| formula | symmetry | case | theory | result |
|---|---|---|---|---|
| wurtzite GaN | - | nearest-neighbor Ge_Ga–Sc_Ga pair | r2SCAN meta-GGA | lowest energy found relative to the nearest pair (charge +1, 4.5 Å apart) 0.02 eV |
| cassiterite (SnO2) | - | nearest-neighbor Ga_Sn–Nb_Sn pair | r2SCAN meta-GGA | lowest energy found relative to the nearest pair (charge 0, 4.76 Å apart) 0.26 eV |
| alpha-Al2O3 | R-3c | nearest-neighbor Cl_O–Si_Al pair | r2SCAN meta-GGA | lowest energy found relative to the nearest pair (charge +2, 3.22 Å apart) 0.00 eV; lowest energy found relative to the nearest pair (charge +2, 3.43 Å apart) 0.00 eV; lowest energy found relative to the nearest pair (charge +2, 3.56 Å apart) -0.03 eV; lowest energy found relative to the nearest pair (charge +2, 3.86 Å apart) -0.03 eV; lowest energy found relative to the nearest pair (charge +2, 4.16 Å apart) -0.12 eV; lowest energy found relative to the nearest pair (charge +2, 4.33 Å apart) -0.20 eV |
| monoclinic HfO2 | P2_1/c | nearest-neighbor V_O–V_O pair | r2SCAN meta-GGA | lowest energy found relative to the nearest pair (charge +4, 3.95 Å apart) -0.35 eV; lowest energy found relative to the nearest pair (charge +4, 3.99 Å apart) -0.52 eV; lowest energy found relative to the nearest pair (charge +4, 4.76 Å apart) -0.21 eV; lowest energy found relative to the nearest pair (charge +4, 4.99 Å apart) 0.06 eV |
| wurtzite AlN | - | nearest-neighbor Li_Al–Ti_Al pair | r2SCAN meta-GGA | lowest energy found relative to the nearest pair (charge -1, 4.37 Å apart) 0.49 eV |
| monoclinic Ga2O3 | - | nearest-neighbor Mg_Ga–Si_Ga pair | r2SCAN meta-GGA | lowest energy found relative to the nearest pair (charge 0, 4.47 Å apart) 0.20 eV |
| C | Fd-3m | nearest-neighbor Mg_C–P_C pair | r2SCAN meta-GGA | lowest energy found relative to the nearest pair (charge -1, 2.52 Å apart) -0.98 eV; lowest energy found relative to the nearest pair (charge -1, 2.95 Å apart) -0.39 eV; lowest energy found relative to the nearest pair (charge -1, 3.56 Å apart) -0.02 eV |
| rock-salt MgO | - | nearest-neighbor Ga_Mg–Sc_Mg pair | r2SCAN meta-GGA | lowest energy found relative to the nearest pair (charge +2, 4.21 Å apart) -0.10 eV |